Calculated properties

CaNiSnO(PO4)2 [Pnma], 119Sn Mössbauer spectrum / DFT-r2SCAN / isomer shift (IS) at the Sn site relative to CaSnO$_{3}$ or SnO$_{2}$ 0.07 mm/s / quadrupole splitting ΔE$_{Q}$ of Sn 1.28 mm/s / V$_{zz}$(Sn) -15.3 ×10²¹ V/m² / EFG asymmetry parameter η at the Sn site 0.23